Compound & Symmetry & Theory & Formation energy from the elements [eV/atom] \\
\hline
La1 Sc2 Y9 & P4/mmm & r2SCAN & 0.08 \\
Nb6PtAu & Pm-3 & r2SCAN & -0.30 \\